Simulation summary

an isolated pair of neutral Nb and La atoms (lowest electronic state found, the interaction energy over the bare nuclei's repulsion) was studied in scalar-relativistic r2SCAN (remark: not checked against measurements; r2SCAN's free La atom has a configuration that isn't the lowest in CCSD(T)), where its screening function (1.8 Å apart) equals 0.000161, its screening function (2 Å apart) equals -8.99e-05 and its screening function (2.2 Å apart) equals -0.000179.
the Zr–Bi pair (neutral atoms, isolated) (lowest state found, φ defined by V(r) = (Z_1Z_2e²/4πε_0r)φ(r)) was studied in scalar-relativistic r2SCAN (remark: not checked against measurements; r2SCAN's free Zr atom has a configuration that isn't the lowest in CCSD(T); lacks spin-orbit coupling, which matters here), where its screening function (1.1 Å apart) equals 0.00456, its screening function (1.2 Å apart) equals 0.00336, its screening function (1.3 Å apart) equals 0.00247, its screening function (1.4 Å apart) equals 0.00181, its screening function (1.5 Å apart) equals 0.00132 and its screening function (1.6 Å apart) equals 0.000956.
an isolated pair of neutral Ti and Sr atoms (lowest electronic state found, the interaction energy over the bare nuclei's repulsion) was studied in scalar-relativistic r2SCAN (remark: not checked against measurements; r2SCAN's free Ti atom has a configuration that isn't the lowest in CCSD(T)), where its screening function (1.5 Å apart) equals 0.00205, its screening function (1.6 Å apart) equals 0.00145, its screening function (1.8 Å apart) equals 0.000715, its screening function (2 Å apart) equals 0.000317, its screening function (2.2 Å apart) equals 0.000111 and its screening function (2.4 Å apart) equals -5.2e-06.
Within scalar-relativistic r2SCAN, the Na–K pair (neutral atoms, isolated) (lowest state found, φ defined by V(r) = (Z_1Z_2e²/4πε_0r)φ(r)) (remark: not checked against measurements) is found to have a screening function (2.6 Å apart) of 8.16e-05 and a screening function (2.8 Å apart) of -0.000146.
Within scalar-relativistic r2SCAN, the F–Cl pair (neutral atoms, isolated) (lowest state found, φ defined by V(r) = (Z_1Z_2e²/4πε_0r)φ(r)) (remark: not checked against measurements) is found to have a screening function (1.4 Å apart) of -0.000948 and a screening function (1.5 Å apart) of -0.00162.
an isolated pair of neutral Mg and Ti atoms (lowest electronic state found, the interaction energy over the bare nuclei's repulsion) was studied in scalar-relativistic r2SCAN (remark: not checked against measurements; r2SCAN's free Ti atom has a configuration that isn't the lowest in CCSD(T)), where its screening function (2.4 Å apart) equals -3.47e-05 and its screening function (2.6 Å apart) equals -0.000277.
Within scalar-relativistic r2SCAN, the Zn–Sb pair (neutral atoms, isolated) (lowest state found, φ defined by V(r) = (Z_1Z_2e²/4πε_0r)φ(r)) (remark: not checked against measurements) is found to have a screening function (2.2 Å apart) of 3.72e-05, a screening function (2.4 Å apart) of -1.41e-05 and a screening function (2.6 Å apart) of -4.29e-05.
Within scalar-relativistic r2SCAN, an isolated pair of neutral Hg and Bi atoms (lowest electronic state found, the interaction energy over the bare nuclei's repulsion) (remark: not checked against measurements) is found to have a screening function (1 Å apart) of 0.00449 and a screening function (1.1 Å apart) of 0.00318.
the C–Ca pair (neutral atoms, isolated) (lowest state found, φ defined by V(r) = (Z_1Z_2e²/4πε_0r)φ(r)) was studied in scalar-relativistic r2SCAN (remark: not checked against measurements), where its screening function (0.8 Å apart) equals 0.0306, its screening function (0.9 Å apart) equals 0.0196, its screening function (1 Å apart) equals 0.0126, its screening function (1.1 Å apart) equals 0.00811, its screening function (1.2 Å apart) equals 0.00525 and its screening function (1.3 Å apart) equals 0.00330.
an isolated pair of neutral Cr and As atoms (lowest electronic state found, the interaction energy over the bare nuclei's repulsion) was studied in scalar-relativistic r2SCAN (remark: not checked against measurements), where its screening function (1.2 Å apart) equals 0.00442, its screening function (1.3 Å apart) equals 0.00303, its screening function (1.4 Å apart) equals 0.00203, its screening function (1.5 Å apart) equals 0.00127, its screening function (1.6 Å apart) equals 0.000725 and its screening function (1.8 Å apart) equals 6.53e-05.
Within scalar-relativistic r2SCAN, an isolated pair of neutral Se and Pt atoms (lowest electronic state found, the interaction energy over the bare nuclei's repulsion) (remark: not checked against measurements; lacks spin-orbit coupling, which matters here) is found to have a screening function (1.8 Å apart) of -5.27e-05 and a screening function (2 Å apart) of -0.000201.
Within scalar-relativistic r2SCAN, the Be–In pair (neutral atoms, isolated) (lowest state found, φ defined by V(r) = (Z_1Z_2e²/4πε_0r)φ(r)) (remark: not checked against measurements) is found to have a screening function (0.125 Å apart) of 0.397, a screening function (0.15 Å apart) of 0.347, a screening function (0.2 Å apart) of 0.275, a screening function (0.25 Å apart) of 0.219, a screening function (0.3 Å apart) of 0.174 and a screening function (0.35 Å apart) of 0.139.